According to r²SCAN, Zr2CO (space group R-3m) has a calculated energy band gap of 0.00 eV.